Simulation summary

Task: estimate the r2SCAN result for a Pd3Hf5(20-21) slab in P6_3/mcm (remark: perhaps lowered by a distortion).
Answer: surface formation energy 1.81 J/m2

Q: What does r²SCAN+rVV10 give for the (110) surface of LiAlSiTe2Se2 in C2 (remark: may be polar)?
A: The surface formation energy is 0.59 J/m2.

Task: estimate the r2SCAN result for an Al7Cu24Sc(2 1 1) slab in Pm-3m.
Answer: surface formation energy 1.65 J/m2

Task: estimate the r²SCAN+rVV10 result for the (10-11) surface of Tl(OH)F2 in R3m.
Answer: surface formation energy 0.20 J/m2

Task: estimate the r2SCAN result for the (001) surface of Ga2S3 in I41/amd.
Answer: surface formation energy 0.21 J/m2

Q: What does LDA give for a HgPt4La(1 0 0) slab in F-43m?
A: The surface formation energy is 1.71 J/m2.

Task: estimate the r²SCAN+rVV10 result for a Sn2MgLi2Se4(0001) slab in R3m.
Answer: surface formation energy 0.35 J/m2

Q: What does r²SCAN+rVV10 give for the (01-18) surface of SiS2F12 in R-3?
A: The surface formation energy is 0.23 J/m2.

Task: estimate the r2SCAN result for a FeMn3(1 0 0) slab in Pmmm.
Answer: surface formation energy 1.79 J/m2

Q: What does r²SCAN+U give for the (0001) surface of Mg2Ni2Ta2O9 in P-3c1?
A: The surface formation energy is 1.27 J/m2.

Q: What does r²SCAN+rVV10 give for a Ge2TeSe(0 0 1) slab in P2_1/m?
A: The surface formation energy is 0.22 J/m2.

Task: estimate the r²SCAN+rVV10 result for a Bi2Ba7Te4(0 1 1) slab in P1 (remark: perhaps lowered by a distortion).
Answer: surface formation energy 0.56 J/m2

Task: estimate the r²SCAN+rVV10 result for a GaInAs2(0 0 1) slab in P-42c.
Answer: surface formation energy 0.95 J/m2

Task: estimate the r2SCAN result for a Cd4Ag15O20(1 3 0) slab in P4/m (remark: perhaps lowered by a distortion).
Answer: surface formation energy 0.53 J/m2

Q: What does r2SCAN give for a CdIr5NiMgB2(1 0 0) slab in Cmmm?
A: The surface formation energy is 2.18 J/m2.

Q: What does r2SCAN give for a Hg5K16Te8(0 0 1) slab in P4/mmm?
A: The surface formation energy is 0.25 J/m2.